r²SCAN run on monoclinic BBaF3O (P21/c, #14), 600 K finished: median speed (heat carriers along the worst direction) = 1.8 km/s, median lifetime (heat carriers along the worst direction) = 2.4 ps
r²SCAN+U+rVV10 run on CrOCl (Pmmn), at 300 K finished: median speed (heat carriers along the best direction) = 3.6 km/s, median lifetime (heat carriers along the best direction) = 15 ps